Calculated properties

| Compound | Space group | Case | Functional | True tensile stress σ at ε = 15% [GPa] | True tensile stress σ at ε = 17.5% [GPa] | True tensile stress σ at ε = 20% [GPa] | True tensile stress σ at ε = 22.5% [GPa] | True tensile stress σ at ε = 25% [GPa] |
|---|---|---|---|---|---|---|---|---|
| Si3N4 | P63/m | β-Si3N4-type structure, in tension along [10-11], other stresses relaxed | RPBE | 43.6 | 48.9 | 53.0 | 55.0 | 54.5 |